Calculated properties

With r2SCAN+U+rVV10, we obtain for Cs₂Cr₂Cl₃F₃ (Cc) a total magnetic moment per atom of 0.00 μB per atom.
With DFT (PBE), we obtain for RbLuTe2 (R-3m) a total magnetic moment per atom of 0.00 μB per atom.